First-principles data

Formula & Case & Method & Remark & a_iso(¹⁴N) [MHz] & ¹⁴N dipolar HFCC A_dip (A∥ = A_iso + 2A_dip) [MHz] & Quadrupolar coupling constant CQ for nitrogen-14 [MHz] & Site spin magnetisation (Voronoi-cell integration) [electrons] \\
\hline
AlN (aluminum nitride) & Y-O pair (YAl–ON), charge 0, spin 1/2, about C1 symmetry, nucleus: N with 4 Al at 1.87 to 1.90 Å, 1.9 Å from the atom with the most spin & PBEsol on HSE06 geometries & this charge is never the stable one & 37.0 & 1.74 & -0.19 & 0.054 \\